Computed values

formula; symmetry; case; theory; average Si–Si bond length over 4 bonds to the defect Si [angstrom]
4H-SiC; P63mc; Cl on C's site next to Si on C's site, 4H polytype, charge +3, C1 symmetry; RPBE at r2SCAN's lattice; 2.147